DFT results

| Formula | System | Theory | Remark | Result |
|---|---|---|---|---|
| Ti(HCl)(NH)* on N/Ti-terminated TiN(100) | - | optB88-vdW//rev-vdW-DF2 | the same calculation in rev-vdW-DF2 missed its lab check | formation energy (against Ti(s), HCl(g), NH3(g) and H2(g)) -0.05 eV |
| alpha-aluminium oxide | nitrogen–vacancy defect pair (N_O–V_O), charge +2, spin 1/2, about C1 symmetry, nucleus: O with 4 Al at 1.83 to 2.02 Å, 2.6 Å from the atom with the most spin | DD-PBE0 on HSE06 geometries | - | isotropic ¹⁷O hyperfine coupling a -12.5 MHz; axial ¹⁷O hyperfine coupling b (A∥ = a + 2b) -5.63 MHz; quadrupole coupling eQVzz/h of ¹⁷O 2.52 MHz; net spin on the atom (in its Voronoi cell) 0.030 electrons |
| amorphous InGaZnO4 with a low mass density of 5.53 g cm⁻³ | 24 Zn atoms, undefected host, quenched structure no. 3 | LAK on r²SCAN geometries | such values missed their lab check; a learned potential made the glass | mean size of the quadrupole coupling C_Q of ⁶⁷Zn (over all) 27.2 MHz; mean size of the quadrupole coupling C_Q of ⁶⁷Zn (over the 3 bonded to 3 O) 53.2 MHz; mean size of the quadrupole coupling C_Q of ⁶⁷Zn (over the 17 bonded to 4 O) 24.0 MHz; mean size of the quadrupole coupling C_Q of ⁶⁷Zn (over the 4 bonded to 5 O) 21.2 MHz |
| Cl2 on clean β-Ga2O3(010) | intact molecule, surface coverage 0.73 nm^-2 | rev-vdW-DF2//r²SCAN+rVV10 | not checked against measurements; the surface is metastable, as it has a lower form; at best metastable, as a reacted form is lower in r2SCAN+rVV10 | adsorption energy (negative if bound) -0.77 eV |